formula	space group	system	method	remark	result
surface reaction BBB* → B2* + B* on the Al-terminated γ-TiAl(110) surface	-	-	harmonic transition-state theory on RPBE//rev-vdW-DF2	the saddle has no imaginary mode on a rigid slab; the surface itself rearranges	log10 of the forward rate constant in s⁻¹ at 200 °C -0.4; log10 of the forward rate constant in s⁻¹ at 300 °C 2.0; log10 of the forward rate constant in s⁻¹ at 400 °C 3.7; common logarithm of the rate constant of the back reaction in s⁻¹ per site, at 300 °C and unit coverages 9.3
O vacancy with added NH near the interface of amorphous HfO2 on amorphous InGaZn4O7	-	0.6 Å into the amorphous InGaZn4O7 from interface 1	r²SCAN	one site in one model; a metastable level in HSE06; the glass itself may hold the carrier; the passivant doesn't stay bonded at the defect; includes a wider rearrangement of the stack; the same calculation in HSE06 missed its lab check	thermodynamic transition level ε(+4/+3) relative to the valence band maximum of amorphous InGaZn4O7 0.41 eV
RuAl	Pm-3m	Mo on Al's site at the top of the slip by [001] on (110)	PBEsol on r2SCAN geometries	not checked against measurements; the reference site may not be converged; the straight path's top, though a path that relaxes sideways is lower	ΔE_seg (site adjacent to the fault plane, nearest position, negative = segregation favored) 0.787 eV; segregation energy at the lowest-energy site near the fault (negative = bound) 0.011 eV
NiSi	Pnma, No. 62	free-standing (100) slab, 1.28 nm thick,, 20 atomic layers, both faces Si-terminated and cut 0.87 Å above the next Ni layer, 300 K, current along [010]	r²SCAN	not checked against measurements	Sharvin conductance per unit width with EF shifted by -0.2 eV 10.1 G₀/nm; Sharvin conductance per unit width with EF shifted by -0.1 eV 10.0 G₀/nm; Sharvin conductance per unit width with EF shifted by +0.1 eV 7.64 G₀/nm; Sharvin conductance per unit width with EF shifted by +0.2 eV 8.43 G₀/nm
a-InGaZnO4 model prepared by cooling at 3 K/ps	-	H atom (neighbours Zn at 1.69 Å (which has 3 O), In at 2.00 Å (4 O); nearest O at 2.72 and 2.73 Å) at an O vacancy holding one H (charge +1; as H on metal; the missing O was bonded to 1 In, 1 Ga and 1 Zn; nearest metals In at 1.7 Å, Ga at 2.1 Å, Zn at 2.2 Å, Zn at 2.8 Å and Ga at 3.0 Å)	r²SCAN	such values missed their lab check, which had only other elements; a learned potential made the glass; the sign means little, as η is near 1	quadrupolar coupling C_Q(²H) -0.035 MHz; electric field gradient asymmetry parameter 0.94
Si	-	B–Si defect pair (B_Si–Si_i), charge 0, spin 1/2, about Cs symmetry	PBEsol on HSE06 geometries	this charge is never the stable one	combined contribution of all boron atoms to the net spin magnetisation 0.26 electrons; combined contribution of all silicon atoms to the net spin magnetisation 0.74 electrons
SiGe (F-43m) with Ga on 0.926% of the Si sites (2.2×10²⁰ cm⁻³)	-	ordered alloy, periodic array of neutral dopants, at the undoped r2SCAN lattice, no spin-orbit coupling	LAK on r2SCAN geometries	the same calculation in HSE06 missed its lab check	hole conductivity effective mass 0.310 m_e; bare plasma energy 0.983 eV
gas-phase dissociative attachment (e + Ti(SH) → SH + Ti⁻)	-	-	PBE0-D3(BJ)//ωB97X-D3(BJ)	not checked against measurements	thermochemical reaction threshold ΔE(0 K) 3.12 eV